triclinic C₂₀H₁₈N₄ in P1̄, no. 2 was studied in r2SCAN+rVV10 shifted to the HSE06 gap, where its n(589 nm) at 36° from c equals 1.59, its index of refraction at 36° to the b-axis for a wavelength of 589 nm equals 1.87 and its index of refraction at 55° to the b-axis for a wavelength of 589 nm equals 2.40. Within r2SCAN+rVV10, C15H20ClNO3 in P-1 is found to have a ΔE(VB1–VB2) of 0.00 eV. Within r2SCAN meta-GGA, monoclinic Rh₄Ni₃Fe₂ in C2/m, no. 12 is found to have a Fe 3d partial density of states at the Fermi level per eV per Fe atom of 0.54, a Ni 3d partial density of states at the Fermi level per eV per Ni atom of 0.84 and a Rh 4d partial density of states at the Fermi level per eV per Rh atom of 0.89. cubic TiAg₃Te₄ in P4̄3m, no. 215 was studied in r2SCAN+rVV10, where its Te 5p orbital occupancy per atom equals 4.5 and its tellurium 5p band centre (filled states only, Fermi level at zero) equals -2.15 eV. Within r2SCAN meta-GGA, monoclinic Sc₆Ge₂AsS₃ in C2/m, no. 12 is found to have a V/N of 19.4 Å³/atom. orthorhombic TiZrSi₄ in Amm2, no. 38 was studied in r2SCAN meta-GGA, where its reflectivity (450 nm) equals 51 %, its reflectivity (550 nm) equals 52 %, its reflectivity (633 nm) equals 52 % and its reflectivity (650 nm) equals 52 %. Within r2SCAN meta-GGA, La2Pt7Al12 in P-6 is found to have an imaginary part of the dielectric constant due to interband transitions at 3 eV of 15 and an imaginary part of the dielectric constant due to interband transitions at 5 eV of 7.9. Within r2SCAN+rVV10, monoclinic BiAgRbCs in P2₁/m, no. 11 is found to have a formation energy relative to the convex hull of 0.0 meV atom⁻¹, a cohesive energy per atom of 2.24 eV per atom, a mass density of 5.50 g/cc and a ΔH_f (incl. SOC) of -0.399 eV per atom. MgRuGa in Cmcm was studied in r2SCAN meta-GGA (remark: metallic, and in good metals electrons carry most of the heat), where its κ_el at 300 K from the Wiedemann–Franz relation equals 26 W/(m K), its B/G ratio equals 1.31, its P-wave velocity V_P equals 4.68 km/s, its shear wave velocity equals 2.88 km/s, its mean acoustic wave velocity equals 3.18 km/s, its Θ_D equals 378 K and its minimal lattice thermal conductivity (k_min) equals 0.93 W/(m K). Within r2SCAN meta-GGA, tetragonal Ga₃Ni₁₂Ge in P4/mmm, no. 123 is found to have a density of states at the Fermi level of 0.57 per eV per atom. tetragonal IrRuBa₂Si₂ in P4̄m2, no. 115 was studied in r2SCAN+rVV10, where its Ba 5d partial density of states at the Fermi level per eV per Ba atom equals 0.60, its Ru 4d partial density of states at the Fermi level per eV per Ru atom equals 0.46, its Ir 5d partial density of states at the Fermi level per eV per Ir atom equals 0.23 and its Si 3p partial density of states at the Fermi level per eV per Si atom equals 0.23. Within r2SCAN meta-GGA, hexagonal NbTaLi₂O₄ in P6̄m2, no. 187 is found to have an electric field gradient (EFG) V_zz at lithium nuclei of 0.032 ×10²¹ V/m², an asymmetry parameter of the electric field gradient at Li of 0.00, a magnitude of e²qQ/h at the Li site of 0.031 MHz, a highest NQR transition frequency for Li of 0.015 MHz, an electric field gradient (EFG) V_zz at tantalum nuclei of 15.0 ×10²¹ V/m² and an asymmetry parameter of the electric field gradient at Ta of 0.00.